First-principles data

Formula  Functional  Remark  Thermochemical threshold energy at 0 K [eV]
gas-phase dissociative ionization e⁻ + ZrCl2(OiPr) → ZrCl(OiPr)⁺ + Cl + 2 e⁻  CCSD(T)//ωB97X-D3(BJ)  not checked against measurements  11.73
gas-phase dissociative ionization e⁻ + SiF3(OSiMe3) → SiF2(OSiMe3)⁺ (rearranged) + F + 2 e⁻  CCSD(T)//ωB97X-D3(BJ)  not checked against measurements  13.09
reaction Fe(CO)4(N2)(g) + e⁻ → Fe(CO)3(N2)⁻(g) + CO(g)  B2GP-PLYP-D3(BJ)//ωB97X-D3(BJ)  not checked against measurements; the double hybrid and the other functionals disagree; spin-contaminated  1.61
the gas-phase dissociative ionization e⁻ + AlMe2(OCH2CF3) → AlMe(OCH2CF3)⁺ (rearranged) + CH3 + 2 e⁻  CCSD(T)//ωB97X-D3(BJ)  not checked against measurements  9.65